Calculations on an H atom (neighbours Ga at 1.60 Å (which has 3 O), Zn at 1.82 Å (4 O); nearest O at 2.50 and 2.62 Å) at interstitial H (charge -1; as H on metal; nearest metals Ga at 1.6 Å, Zn at 1.8 Å, Zn at 2.9 Å, Ga at 3.1 Å and Zn at 3.5 Å) in amorphous InGaZnO₄ (a-InGaZnO₄) with HSE06 on r²SCAN geometries (remark: such values missed their lab check, which had only other elements; a learned potential made the glass; usually not the lowest form at this charge; includes a lasting rearrangement of the glass) yield a quadrupole coupling C_Q of ²H of 0.060 MHz and a field-gradient asymmetry η of 0.52.